First-principles data

According to r²SCAN+rVV10, CuMgInTe$_3$ (Cm, no. 8) has a mass density of 5.22 g cm⁻³, an energy relative to competing phases of 27 meV/atom and a cohesive energy of the solid of 3.22 eV per atom.
At the r2SCAN level, RbIrS$_2$ (R$\bar{3}$m, no. 166) shows a mass density of 6.73 g cm⁻³, an energy relative to competing phases of -26 meV/atom and a cohesive energy of the solid of 4.27 eV per atom.
At the r²SCAN+rVV10 level, BiFeSb$_{14}$Te$_{24}$ (Cm, no. 8) shows a mass density of 6.43 g cm⁻³, an energy relative to competing phases of 9 meV/atom, a cohesive energy of the solid of 2.79 eV per atom and an electronic density of states at the Fermi level N(E$_F$) of 0.00 per eV per atom.
At the r²SCAN+rVV10 level, MgHgTeSe (R3m, no. 160) shows a mass density of 5.88 g cm⁻³, an energy relative to competing phases of 98 meV/atom and a cohesive energy of the solid of 2.66 eV per atom.
According to r²SCAN+U, Sr$_2$CuF$_6$ (Cmce, no. 64) has a mass density of 4.37 g cm⁻³ and an energy relative to competing phases of 3 meV/atom. Experiment gives Sr2CuF6 (P-4b2) a density of 4.36 g/cm³ (X-ray density, X-ray powder diffraction).
According to r²SCAN+rVV10, Li$_2$Tl$_2$SnTe$_4$ (Ibam, no. 72) has a mass density of 6.07 g cm⁻³, an energy relative to competing phases of 40 meV/atom and a cohesive energy of the solid of 2.94 eV per atom.
At the r²SCAN+rVV10 level, MgSb$_2$ (Immm, no. 71) shows a mass density of 5.73 g cm⁻³, an energy relative to competing phases of 140 meV/atom, a cohesive energy of the solid of 2.60 eV per atom and an electronic density of states at the Fermi level N(E$_F$) of 0.37 per eV per atom.
According to r2SCAN, ZrTi$_3$N (Pm$\bar{3}$m, no. 221) has a mass density of 5.43 g cm⁻³, an energy relative to competing phases of 137 meV/atom, a cohesive energy of the solid of 5.66 eV per atom and an electronic density of states at the Fermi level N(E$_F$) of 0.85 per eV per atom.
At the r2SCAN level, ordered Mg$_{0.8}$Zn$_{0.2}$Se (R3m, no. 160) shows a mass density of 3.62 g cm⁻³, an energy relative to competing phases of 14 meV/atom and a cohesive energy of the solid of 3.43 eV per atom.
According to r2SCAN, Ba$_2$UO$_5$ (C2/c, no. 15) has a mass density of 6.73 g cm⁻³, an energy relative to competing phases of -26 meV/atom and a cohesive energy of the solid of 6.34 eV per atom.
According to r2SCAN, Zr3SiC2 (P63/mmc) has a mass density of 5.93 g cm⁻³, an energy relative to competing phases of 76 meV/atom, a cohesive energy of the solid of 7.08 eV per atom and an electronic density of states at the Fermi level N(E$_F$) of 0.28 per eV per atom.
At the r2SCAN level, CaAl$_2$Se$_2$S$_2$ (Fddd, no. 70) shows a mass density of 3.18 g cm⁻³, an energy relative to competing phases of 2 meV/atom and a cohesive energy of the solid of 4.41 eV per atom.
According to r2SCAN, Ag$_{16}$Cd$_7$AuSi$_8$O$_{32}$ (P1, no. 1) has a mass density of 6.59 g cm⁻³, an energy relative to competing phases of 67 meV/atom and a cohesive energy of the solid of 4.33 eV per atom.
According to r²SCAN+rVV10, La$_4$Pt$_3$Te (P6$_3$/mmc, no. 194) has a mass density of 9.15 g cm⁻³, a cohesive energy of the solid of 6.08 eV per atom and an electronic density of states at the Fermi level N(E$_F$) of 0.19 per eV per atom.
At the r²SCAN+rVV10 level, NbW (Cmmm) shows a mass density of 13.83 g cm⁻³, an energy relative to competing phases of 18 meV/atom, a cohesive energy of the solid of 7.62 eV per atom and an electronic density of states at the Fermi level N(E$_F$) of 0.59 per eV per atom.
According to r2SCAN, cubic SrVO$_3$ has a mass density of 5.47 g cm⁻³, an energy relative to competing phases of -15 meV/atom, a cohesive energy of the solid of 6.04 eV per atom and an electronic density of states at the Fermi level N(E$_F$) of 0.27 per eV per atom.